Calculated properties

## ScAlO3 (space group Pmn21)
hybrid DFT (HSE06) results
crystal density: 2.443 g cm⁻³
mean NN distance: 1.775 angstrom
unit-cell parameter a: 3.184 angstrom
unit-cell parameter b: 5.052 angstrom
c: 10.13 angstrom
mean bond length between the Sc site and its 4 nearest neighbours: 1.968 angstrom
experiment: ScAlO3 (perovskite, Pnma): density 4.28 g/cm³

## LaZn$_{2}$Ga$_{3}$ (space group P6/mmm, hexagonal)
DFT (r2SCAN) results
crystal density: 7.014 g cm⁻³
mean NN distance: 2.731 angstrom
unit-cell parameter a: 5.630 angstrom
c: 4.130 angstrom
mean bond length between the Zn site and its 6 nearest neighbours: 2.628 angstrom

## YAuInAl$_{4}$ (space group P4/mmm, tetragonal)
DFT (r2SCAN) results
crystal density: 6.076 g cm⁻³
mean NN distance: 2.756 angstrom
unit-cell parameter a: 4.441 angstrom
c: 7.046 angstrom
mean bond length between the Au site and its 8 nearest neighbours: 2.635 angstrom

## Sc$_{2}$Rh$_{6}$B (space group Fm$\bar{3}$m, cubic)
DFT (r2SCAN) results
crystal density: 9.441 g cm⁻³
mean NN distance: 2.227 angstrom
unit-cell parameter a: 7.965 angstrom
mean bond length between the Sc site and its 12 nearest neighbours: 2.817 angstrom